Simulation summary

compound & space group & system & functional & remark & result \\
\hline
IrCo$_{2}$Nb & Fm$\bar{3}$m, No. 225 & - & DFT-LDA & - & heat of formation -0.05 eV per atom \\
Cd$_{5}$FeY & P4/mmm, No. 123 & +1.6% biaxial strain in the (110) plane, other dimensions held & HSE06 hybrid DFT & not the ground state & DOS near E$_{F}$ (about ±0.4 eV) 0.470 states/eV per atom; largest on-site spin moment 3.146 μB \\
Sn$_{2}$CoCu$_{3}$Ag$_{2}$ & Pm, No. 6 & - & DFT (PBEsol) & - & DOS near E$_{F}$ (about ±0.2 eV) 0.517 states/eV per atom \\
TlIBr6 & P-1 & - & MGGAC & doubtful & average electron effective mass 1.07 m_e \\
SnCdBeO$_{4}$ & P$\bar{4}$2c, No. 112 & - & HSE06 hybrid DFT & - & calculated bandgap energy 2.68 eV \\
CuNaS & P6$_{3}$/mmc, No. 194 & - & HSE06 hybrid DFT & - & calculated direct gap E$_{g}$,dir 1.559 eV \\
Mg3CdAg2 & P4/mmm & - & DFT (PBEsol) & without LO-TO splitting & highest phonon wavenumber at q = 0 (without LO–TO splitting) 247 cm-1 \\
AgAuN2O6 & P2 & at 4 GPa & HSE06 hybrid DFT & - & calculated direct gap E$_{g}$,dir 2.334 eV \\
Co$_{2}$CaGe$_{2}$ & I4/mmm, No. 139 & - & LDA+U & - & calculated bandgap energy 0.00 eV \\
CsO₃Ru & R3̄m & - & SCAN & - & DOS near E$_{F}$ (about ±0.2 eV) 0.473 states/eV per atom \\
γ′-AlPt$_{3}$ & - & - & LAK & - & DOS near E$_{F}$ (about ±0.2 eV) 0.683 states/eV per atom; average v$_{F}$ 3.891 10⁵ m/s \\
In$_{2}$Co$_{2}$Rh$_{4}$BC & I4/mmm, No. 139 & - & PBEsol+SOC & - & DOS near E$_{F}$ (about ±0.2 eV) 0.588 states/eV per atom; largest on-site spin moment 0.468 μB; maximum absolute m$_{orb}$ over all atomic sites 0.058 μB \\